Simulation summary

rhombohedral Tl₃PS₃ (R3m) by PET-OMat-S (machine-learned potential) => lowest optical-branch frequency at the BZ center (negative for an imaginary mode) 25.84 cm-1
Cd2Zn5S4Se3 (R3m) by DFT (PBEsol) => lowest optical-branch frequency at the BZ center (negative for an imaginary mode) 25.48 cm-1
triclinic Ba₃As₂P₄N₈O₆ (P1̄), +2.4% uniaxial deformation along [001] by DFT (r2SCAN) => lowest optical-branch frequency at the BZ center (negative for an imaginary mode) 59.54 cm-1, one-third of the trace of the high-frequency dielectric tensor 3.701, long-wavelength refractive index n∞ averaged over polarisation directions 1.924
monoclinic Ag₂ZnGeS₃Te (Cm) by DFT (PBEsol) => lowest optical-branch frequency at the BZ center (negative for an imaginary mode) 42.93 cm-1
rhombohedral Sb₂Se₂Te (R3̄m), -2% uniaxial deformation along [112̄0] by r2SCAN+D3(BJ) => lowest optical-branch frequency at the BZ center (negative for an imaginary mode) 44.25 cm-1
rhombohedral CsErS₂ (R3̄m) by DFT (PBEsol) => lowest optical-branch frequency at the BZ center (negative for an imaginary mode) 56.49 cm-1
1T-PtSe2 (P-3m1), +1% uniaxial strain along [11-20] by HSE06+D3(BJ) (remark: doubtful: it relaxed to a cell whose proportions differ from the given one's by over 8%) => lowest optical-branch frequency at the BZ center (negative for an imaginary mode) 186.0 cm-1
Mg2AgGaTe4 (I-42m), +1.5% uniaxial strain along [001] by hybrid DFT (HSE06) => lowest optical-branch frequency at the BZ center (negative for an imaginary mode) 42.06 cm-1
tetragonal Sr₃PtO₄ (I4/mmm), in the unit cell of Ba₃PtO₄ by MACE-MPA-0 (machine-learned potential) => lowest optical-branch frequency at the BZ center (negative for an imaginary mode) -108.5 cm-1
cubic VIr₇ (Fm3̄m) by SevenNet-0 (machine-learned potential) => lowest optical-branch frequency at the BZ center (negative for an imaginary mode) 23.86 cm-1
monoclinic Sc₂MnNbO₇ (Cm) by DFT (r2SCAN) => lowest optical-branch frequency at the BZ center (negative for an imaginary mode) 90.22 cm-1
tetragonal Cu₄Sn (I4/m), (001) biaxial strain, ε = +0.8% by PET-MAD-S 1.6 (machine-learned potential) => lowest optical-branch frequency at the BZ center (negative for an imaginary mode) 96.67 cm-1
bixbyite In₂O₃, (001) biaxial strain, ε = +2.4% by DFT (PBEsol) => lowest optical-branch frequency at the BZ center (negative for an imaginary mode) 94.95 cm-1
Ba2N2I (C2/c) by DFT (r2SCAN) => lowest optical-branch frequency at the BZ center (negative for an imaginary mode) 54.82 cm-1
tetragonal Cs₂SeI₄ (I4/mmm), (001) biaxial strain, ε = +1.2% by optB88-vdW => lowest optical-branch frequency at the BZ center (negative for an imaginary mode) 10.80 cm-1
hexagonal HfZr₂ (P6/mmm), (0001) biaxial strain, ε∥ = -1.5%, ε⊥ = 0 by hybrid DFT (HSE06) => lowest optical-branch frequency at the BZ center (negative for an imaginary mode) 118.3 cm-1
tetragonal PtNiCuAl₃ (P4mm) by MACE-MPA-0 (machine-learned potential) => lowest optical-branch frequency at the BZ center (negative for an imaginary mode) 74.17 cm-1
rhombohedral Rb₄CdP₂ (R3̄m) by DFT (PBEsol) => lowest optical-branch frequency at the BZ center (negative for an imaginary mode) 38.64 cm-1, average κL at room temperature 0.893 W/mK, κL perpendicular to c at room temperature 0.927 W/mK, lattice thermal conductivity κL along c at room temperature 0.825 W/mK, isotropic average of the lattice thermal conductivity tensor at room temperature in the absence of isotopic disorder 0.896 W/mK
CdHg4Se3Te2 (Imm2), -0.8% biaxial strain in the (001) plane by PET-OMat-S (machine-learned potential) => lowest optical-branch frequency at the BZ center (negative for an imaginary mode) 18.30 cm-1
orthorhombic La₃Y₃Li₃Mg₂Al (Imm2) by DFT (r2SCAN) => lowest optical-branch frequency at the BZ center (negative for an imaginary mode) 46.73 cm-1
monoclinic Sc₃AsS₂Se₄ (Cm) by HSE06+D3(BJ) => lowest optical-branch frequency at the BZ center (negative for an imaginary mode) 71.53 cm-1
trigonal Ti₂SSeTe₂ (P3m1), (0001) biaxial strain, ε = -3.6% by r2SCAN+rVV10 => lowest optical-branch frequency at the BZ center (negative for an imaginary mode) 24.16 cm-1
tetragonal Al₄NPAs₂ (P4̄2m), (001) biaxial strain, ε = +2% by hybrid DFT (HSE06) => lowest optical-branch frequency at the BZ center (negative for an imaginary mode) 118.5 cm-1
tetragonal TaCo₂Al (P4/mmm) by DFT-LDA => lowest optical-branch frequency at the BZ center (negative for an imaginary mode) 144.3 cm-1